Calculated properties

compound & system & theory & remark & initial-state In 1s core-level binding energy shift relative to the In average in the defect-free film [eV] & initial-state contribution to the In 1s binding energy shift, referenced to the same atom with no defect present [eV] \\
\hline
a-InGaZnO4 cooled at a rate of 3 × 10¹² K/s & In atom (bonded to 4 O; to 5 O without the defect; 2.48 Å from the defect) at an O vacancy (charge +2; the missing O was bonded to 2 In, 1 Ga and 1 Zn; nearest metals In at 2.4 Å, In at 2.5 Å, Zn at 2.5 Å, Ga at 2.9 Å and Ga at 3.4 Å) & DFT (r2SCAN) & not checked against measurements; a learned potential made the glass; without the cell's charged background, about 0.2 eV higher per unit of positive charge; with the core hole its sign may differ & 0.37 & 0.35 \\